First-principles data

amorphous In-Ga-Zn oxide (In:Ga:Zn = 1:2:1), O atom (bonded to 2 Ga and 1 Zn; to 3 Ga and 1 Zn without the defect; 2.26 Å from the defect) at an O vacancy (charge +2; the missing O was bonded to 1 In, 2 Ga and 1 Zn; nearest metals In at 2.2 Å, Ga at 2.3 Å, Ga at 2.3 Å, Zn at 2.4 Å and Ga at 3.2 Å) | LAK on r²SCAN geometries (remark: such values missed their lab check; a learned potential made the glass; includes a lasting rearrangement of the glass) | quadrupole coupling C_Q of ¹⁷O: 5.00 MHz
amorphous In-Ga oxide (In:Ga = 1:2), O atom (bonded to 4 Ga; 2.68 Å from the defect) at interstitial H (charge -1; as H on metal; nearest metals Ga at 1.6 Å, Ga at 1.8 Å, Ga at 2.9 Å, Ga at 3.1 Å and In at 3.2 Å) | HSE06 on r²SCAN geometries (remark: such values missed their lab check; a learned potential made the glass; usually not the lowest form at this charge; includes a lasting rearrangement of the glass) | quadrupole coupling C_Q of ¹⁷O: -2.61 MHz
non-crystalline In–Ga–Zn oxide with [In]:[Ga]:[Zn] = 2:3:1, O atom (bonded to 1 In, 1 Ga and 1 Zn at 1.83 to 2.18 Å), defect-free quenched configuration #6 | r²SCAN with semicore states (remark: such values missed their lab check; a learned potential made the glass) | quadrupole coupling C_Q of ¹⁷O: 5.97 MHz
amorphous In-Ga oxide (In:Ga = 1:5), O atom (bonded to 3 Ga at 1.85 to 1.99 Å), defect-free, quenched sample 5 | LAK on r²SCAN geometries (remark: such values missed their lab check; a learned potential made the glass) | quadrupole coupling C_Q of ¹⁷O: 5.23 MHz
amorphous InGaZnO<sub>4</sub> quenched at 3 K/ps, O atom (bonded to 3 Ga; 2.94 Å from the defect) at an O vacancy (charge +2; the missing O was bonded to 3 Ga; nearest metals Ga at 1.6 Å, Ga at 2.1 Å, Ga at 2.7 Å, Ga at 2.7 Å and In at 3.2 Å) | r²SCAN (remark: such values missed their lab check; a learned potential made the glass; includes a lasting rearrangement of the glass) | quadrupole coupling C_Q of ¹⁷O: 5.11 MHz | field-gradient asymmetry η: 0.85
In-Ga-O in the amorphous phase (In:Ga at. ratio 3:1), O atom (bonded to 4 In; 3.75 Å from the defect) at an O vacancy (charge +2; the missing O was bonded to 4 In; nearest metals In at 2.2 Å, In at 2.4 Å, In at 2.7 Å, In at 2.7 Å and In at 3.3 Å) | r²SCAN (remark: such values missed their lab check; a learned potential made the glass; includes a lasting rearrangement of the glass) | quadrupole coupling C_Q of ¹⁷O: -2.62 MHz | field-gradient asymmetry η: 0.34
non-crystalline In–Ga–Zn oxide with [In]:[Ga]:[Zn] = 1:1:2, O atom (of a hydroxyl; neighbours In at 2.18 Å (which has 6 O), In at 2.19 Å (6 O); H at 0.967 Å; 0.97 Å from the defect) at an O vacancy holding two H (charge +2; as one H on metal and a hydroxyl; the missing O was bonded to 1 Ga and 2 Zn; nearest metals Ga at 1.9 Å, Zn at 2.0 Å, Zn at 2.5 Å, Ga at 3.3 Å and Zn at 3.4 Å) | r²SCAN (remark: such values missed their lab check; a learned potential made the glass) | quadrupole coupling C_Q of ¹⁷O: -6.79 MHz | field-gradient asymmetry η: 0.69
non-crystalline In–Ga–Zn oxide with [In]:[Ga]:[Zn] = 2:1:3, O atom (bonded to 2 In and 2 Zn; 3.77 Å from the defect) at interstitial H (charge +1; as a hydroxyl; nearest metals Zn at 2.3 Å, Zn at 2.5 Å, Zn at 2.5 Å, Zn at 2.6 Å and Ga at 2.8 Å) | HSE06 on r²SCAN geometries (remark: such values missed their lab check; a learned potential made the glass) | quadrupole coupling C_Q of ¹⁷O: 3.82 MHz
amorphous Ga-Zn oxide (Ga:Zn = 2:1), O atom (bonded to 1 Ga and 2 Zn; to 2 Ga and 2 Zn without the defect; 3.55 Å from the defect) at interstitial H (charge -1; as a hydroxyl; nearest metals Zn at 2.3 Å, Ga at 2.4 Å, Zn at 2.9 Å, Ga at 2.9 Å and Ga at 3.1 Å) | r²SCAN (remark: such values missed their lab check; a learned potential made the glass; metals trap two of the electrons; includes a lasting rearrangement of the glass) | quadrupole coupling C_Q of ¹⁷O: -4.14 MHz | field-gradient asymmetry η: 0.70
Ga-Zn-O in the amorphous phase (Ga:Zn at. ratio 1:1), O atom (bonded to 4 Zn; to 3 Zn without the defect; 2.50 Å from the defect) at an O vacancy holding two H (charge 0; as two H on metals; the missing O was bonded to 1 Ga and 2 Zn; nearest metals Ga at 1.8 Å, Zn at 2.0 Å, Zn at 2.1 Å, Zn at 2.8 Å and Zn at 3.7 Å) | r²SCAN (remark: such values missed their lab check; a learned potential made the glass) | quadrupole coupling C_Q of ¹⁷O: 0.98 MHz | field-gradient asymmetry η: 0.66
Ga-Zn-O in the amorphous phase (Ga:Zn at. ratio 5:1), O atom (bonded to 2 Ga and 1 Zn; 3.15 Å from the defect) at interstitial H (charge +1; as a hydroxyl; nearest metals Ga at 2.3 Å, Zn at 2.4 Å, Zn at 2.8 Å, Ga at 3.0 Å and Ga at 3.3 Å) | r²SCAN (remark: such values missed their lab check; a learned potential made the glass) | quadrupole coupling C_Q of ¹⁷O: 5.45 MHz | field-gradient asymmetry η: 0.67
In-Ga-O in the amorphous phase (In:Ga at. ratio 2:1), O atom (bonded to 2 In and 2 Ga; 2.81 Å from the defect) at an O vacancy holding one H (charge -1; as H on metal; the missing O was bonded to 2 In and 2 Ga; nearest metals In at 1.6 Å, In at 2.0 Å, Ga at 2.2 Å, Ga at 3.0 Å and Ga at 3.3 Å) | HSE06 on r²SCAN geometries (remark: such values missed their lab check; a learned potential made the glass; it may ionize in a larger cell; metals trap two of the electrons, and in HSE06 such forms are almost never as stable as charge +1; includes a lasting rearrangement of the glass) | quadrupole coupling C_Q of ¹⁷O: 2.19 MHz